| Compound | System | Functional | Mean Sc-N bond length [Å] | Shortest C···H contact between neighbouring molecules [Å] | Nearest H–H distance between neighbouring molecules [Å] | Nearest C–C distance between neighbouring molecules [Å] |
|---|---|---|---|---|---|---|
| solid Sc(C13H28N3)3 (C13H28N3 has SMILES CC(C)N=C([N-]C(C)C)N(C(C)C)C(C)C) | molecular solid, space group: P21/c, formula units per primitive cell: 4, packing: hypothetical, from the Ce analog | rev-vdW-DF2 | 2.250 | 2.70 | 2.15 | 3.51 |